Calculations on a neutral oxygen-site vacancy (V_O) (site 1 of 3) in Ti4CO5 (P-1, no. 2) (30-atom cell, from the pure elements) with SOGGA11 (remark: doubtful: it includes the strain energy of another functional's geometry) yield a formation energy E_f of 4.53 eV.
Calculations on Hf substituting for Ca in CaScSe2 (P4/mmm) (1 in 8) with LDA yield a density of states within about 0.4 eV of the Fermi energy of 0.437 states/eV per atom.
With HSE06, we obtain for a neutral magnesium-site vacancy (V_Mg) in MgRh2Si (Fm-3m, no. 225) (32-atom cell) a density of states within about 0.4 eV of the Fermi energy of 0.147 states/eV per atom.
Calculations on NbRuCo4 (F-43m, no. 216) with AM05 yield a density of states within about 0.4 eV of the Fermi energy of 1.349 states/eV per atom, a spin polarization near the Fermi level of -42.13 % and a largest local magnetic moment (spin contribution) of 1.431 μ_B.
With HSE06, we obtain for Mg2Cd4Se5Te (P1, no. 1) a computed maximum gap around the Fermi energy of 1.836 eV and a computed energy gap between occupied and unoccupied states of 1.836 eV.
Calculations on a substitutional scandium impurity at the molybdenum site (Sc_Mo) (site 1 of 2) in TiMo2VS8 (P3m1, no. 156) (1 in 6) with LDA yield a density of states within about 0.4 eV of the Fermi energy of 0.418 states/eV per atom, a spin polarization near the Fermi level of -7.11 %, a net spin magnetisation per cell of 2.03 μ_B and a largest local magnetic moment (spin contribution) of 0.677 μ_B.
Calculations on a freestanding sheet of TiS2 with MS1 yield a valence band maximum below the vacuum level of 6.09 eV.
Calculations on Ba2AuP (R3m, no. 160) with PBEsol (remark: without LO-TO splitting) yield a top zone-centre optical mode of 202 cm⁻¹.
Calculations on Ru4SeCl9Br2 (Cm, no. 8) (close pair) with rVV10 yield a density of states within about 0.4 eV of the Fermi energy of 0.705 states/eV per atom.
Calculations on a neutral Ti vacancy in TiHf2C2N (P3m1) (24-atom cell) with PBEsol yield a density of states within about 0.4 eV of the Fermi energy of 0.242 states/eV per atom.
Calculations on a substitutional antimony impurity at the selenium site (Sb_Se) in Mg2SeTe (P4/mmm, no. 123) (12.5% Sb) with r²SCAN yield a computed maximum gap around the Fermi energy of 0.659 eV and a computed energy gap between occupied and unoccupied states of 0.000 eV.
Calculations on Cd2Zn4S2TeSe3 (Cm, no. 8) with HSE06 yield a formation energy per atom of -0.78 eV per atom.